DFT results

At the HSE06 level, the (10-1) surface of Ba2TiSe4 (space group P21/m) (ending in Ba over Se, from the bulk band edges) shows an electron affinity χ of 2.0 eV.

At the r²SCAN with HSE06 band edges level, Al replacing Ge in alpha-PbO2-type GeO2 (remark: further charges may be stable) shows a ZPL energy for electron capture by the 0 charge state of 2.73 eV, a dFC (electron capture, initial charge state 0) of 1.19 eV, a mean phonon energy ħω for electron capture at q = 0 of 67 meV, a lower limit of the Huang-Rhys parameter for electron capture at q = 0 of 17.8, a classical activation energy for non-radiative electron capture by a centre of charge 0 of 0.49 eV and a luminescence peak if a centre of charge 0 captures an electron radiatively of 1.54 eV.